First-principles data

compound & case & functional & a_iso(⁷Li) [MHz] & anisotropic ⁷Li hyperfine constant b (A∥ = a + 2b) [MHz] & quadrupole coupling constant χ(⁷Li) [MHz] & η & spin density integrated over the atom's Voronoi cell [electrons] & site-projected net spin of s character (PAW sphere) [electrons] \\
\hline
hexagonal gallium(III) nitride & Li dopant on a Ga site adjacent to a Sc dopant on a Ga site, charge -1, spin 1/2, about C1 symmetry, nucleus: Li with 4 N at 1.95 to 2.36 Å, part of the defect, 2.36 Å from the atom with the most spin & HSE & -5.87 & 2.84 & -0.37 & 0.15 & 0.022 & -0.001 \\